DFT results

crystal  symmetry  system  method  remark  result
amino-functionalized HfO2(001) (monoclinic phase, μ-NH2 coverage 3.8/nm², μ-OH coverage 3.8/nm²)  -  full inhibitor layer of aniline (bound by aniline + NH2* → C6H6N* + NH3), 1.06 nm² periodic slab, molecular surface concentration 3.8 nm⁻²  HSE06-D3(BJ)//r²SCAN+rVV10  r2SCAN+rVV10 missed its lab check on layers' densities and losses; the slab has a lower form  average reaction energy per molecule -0.26 eV; re-adsorption reaction energy of the least strongly bound molecule -0.37 eV
electron-induced dipolar dissociation of gaseous TaO(NH2) into O⁻ and Ta(NH2)⁺  -  -  CCSD(T)//ωB97X-D3(BJ)  not checked against measurements; a ground state's spin is unsure  E_th (thermochemical, 0 K) 13.74 eV
Si-I  -  substitutional Bi, BTE-RTA, T = 300 K, q = +1, n_def = 1e20 cm⁻³, carrier-phonon scattering not included  PBEsol (partly with r²SCAN force constants) + T-matrix and Boltzmann transport  the same calculation in r2SCAN missed its lab check on dopants that give free carriers; from a small supercell, whose images affect the defect strongly  vibrational frequency below which modes carry 50% of the phonon heat flux 3.4 THz; phonon mean-free-path threshold below which 50% of heat conduction occurs 78 nm
gaseous BMe(NH3)  -  name: ammine(methyl)boron  ωB97M-V//ωB97X-D3(BJ)  -  cation relaxation energy (E_relaxed − E_neutral geometry) -0.51 eV
TiN(111) covered by a complete O layer continuing the N sublattice, with H on one third of the O atoms  -  reaction O-H* + MoOF4 → O-MoF4(OH)*, 0.93 nm² supercell  r²SCAN+rVV10  this method missed its lab check on barriers  TS energy relative to separated reactants -1.36 eV
zirconium in place of an tantalum atom in amorphous TaN  -  sample mean, one value per site  r2SCAN meta-GGA  not checked against measurements; a learned potential made the glass  E_sub (vs. bulk Zr and bulk Ta) -1.02 eV
alpha-quartz SiO2  #154  As on the Si site neighboring F on the O site, q = -1, S = 1/2, approximately C1 symmetry  DD-PBE0 on HSE06 geometries  this charge is never the stable one  sum of As atomic spin populations 0.70 electrons; sum of F atomic spin populations 0.03 electrons; sum of O atomic spin populations 0.26 electrons; sum of Si atomic spin populations 0.01 electrons
heavily In-doped ZnO (P6₃mc) at a doping level of 8.8×10²⁰ cm⁻³ (2.08% of Zn replaced)  -  periodic dopants in charge state q = 0, undoped lattice parameters from r2SCAN, w/o SOC  LAK on r²SCAN geometries  not checked against measurements  Fermi energy measured from the bottom of the conduction band for rigid filling of the undoped host bands with as many electrons 1.024 eV; rigid-band density of states at the Fermi level of the undoped host at the same electron concentration 1.7e+21 per eV per cm³